Calculated properties

Calculations on a free-standing (110) film of 10 cation layers cut from polar orthorhombic (Pca21) HfO2 (polar axis c, bare) with PBEsol in Quantum ESPRESSO on r²SCAN+rVV10 geometries (remark: not checked against measurements) yield a surface energy (mean of both faces) of 1.67 J/m2.
With r²SCAN+rVV10, we obtain for the reaction Si-C + NH3 → Si-NH2 + H-C of one molecule with one Si-C bond in hydrogenated amorphous silicon carbon nitride (SiCN:H) with 39 at.% H (model composition Si36N22C28H54) (at the bond site of the lowest-energy saddle point identified) (remark: barely checked against measurements; the glass is a bond-switching model; probably about 0.2 eV too low, to judge by coupled cluster on molecules) an activation barrier (from the molecule's lowest state beside the bond) of 0.88 eV.
With HSE06 ΔSCF on r²SCAN geometries, we obtain for an O atom (neighbours Ga at 1.86 Å (which has 4 O), In at 2.13 Å (5 O), In at 2.24 Å (5 O), In at 2.25 Å (5 O); 2.49 Å from the defect) at an O vacancy holding two H (charge 0; as two H on metals; the missing O was bonded to 2 In and 1 Ga; nearest metals Ga at 1.7 Å, In at 2.0 Å, In at 2.4 Å, Ga at 3.3 Å and Zn at 3.8 Å) in low-density amorphous InGaZnO4 (4.75 g/cm³) (remark: not checked against measurements; a learned potential made the glass) a core-level O 1s binding-energy shift (relative to its element's mean in the defect-free film) of 0.02 eV.
With ωB97X-D3(BJ), we obtain for the gas-phase addition MoO2(acac)2 + H2 → MoH(O)(acac)2(OH) (acac: acetylacetonate) a Hirshfeld charge on the Mo in the first reactant of 0.93 e, a H-H distance (reacting bond in the second reactant) of 0.76 Å and a H-H Mayer bond order (reacting bond in the second reactant) of 1.00.
Calculations on gaseous Si(SiMe3)Cl3 (name: trichloro(trimethylsilyl)silane) with r²SCAN-D4//ωB97X-D3(BJ) (remark: not checked against measurements) yield an adiabatic electron affinity of 0.58 eV and an anion vertical detachment energy of 2.59 eV.
With DD-RSH-CAM, we obtain for Li on Si's site in α-quartz SiO2 (P3221) (remark: this charge state isn't settled) a distance from the Li atom to its nearest neighbour, O (charge -1) of 1.71 Å, a displacement of the Li atom from the lattice site (charge -1) of 0.71 Å, a distance from the Li atom to its nearest neighbour, O (charge -2) of 1.79 Å, a displacement of the Li atom from the lattice site (charge -2) of 0.39 Å, a distance from the Li atom to its nearest neighbour, O (charge -3) of 1.85 Å and a displacement of the Li atom from the lattice site (charge -3) of 0.22 Å.
Calculations on the reaction BuPO3H2 → C4H10O3P* + H* (by C-H scission; BuPO3H2 = butylphosphonic acid) on bare Ru(0001) surface (slab cell with a surface area of 1.01 nm²) with RPBE//r²SCAN+rVV10 (remark: not checked against measurements) yield a reaction energy (from the separated reactants to the adsorbed products, with the surface annealed) of 0.33 eV.
With PBE0-D3(BJ)//ωB97X-D3(BJ), we obtain for gaseous BH2⁻ (triplet, anion of: boron dihydride) (remark: a ground state's spin is unsure) an electronic energy of the singlet relative to the triplet of 0.16 eV.
Calculations on a Cl atom (bonded to Ti of the surface) of reacted SiHCl3 (split into Cl2HSi (on Si and Ti) and Cl (on Ti)) on bare (001) surface of C54-TiSi2 (coverage 0.64 × 10¹⁴ cm⁻²) with r²SCAN+rVV10 (remark: the thin slab distorts; the surface is metastable, as it has a lower form; other products may be lower) yield a bond length Cl-Ti (to the surface) of 2.29 Å and a height above the adsorbate-free surface's top heavy atom of 2.4 Å.
Calculations on interstitial H in rutile SnO2 (P42/mnm) with DD-RSH-CAM + a hydrogenic model with r²SCAN's band mass (remark: the host's gap may be too wide; this method missed its lab check) yield a transition level above valence band (+1/0) of 4.12 eV and a transition level below conduction band (+1/0) of 0.03 eV.
With HSE06, we obtain for Cd-doped wurtzite ZnO with Cd on 4.17% of cation sites (fully relaxed Zn46Cd2O48 supercell, one special quasi-random structure) (remark: not checked against measurements) an electromechanical coupling kt² of 7.4 %.
With scalar-relativistic MP2, we obtain for an isolated pair of neutral H and V atoms (lowest electronic state found, relative to the separate atoms) (remark: not checked against measurements) an interaction energy (0.25 Å apart) of 380.2 eV, an interaction energy (0.3 Å apart) of 258.4 eV, an interaction energy (0.35 Å apart) of 179.3 eV, an interaction energy (0.4 Å apart) of 126.6 eV, an interaction energy (0.45 Å apart) of 90.95 eV and an interaction energy (0.5 Å apart) of 66.51 eV.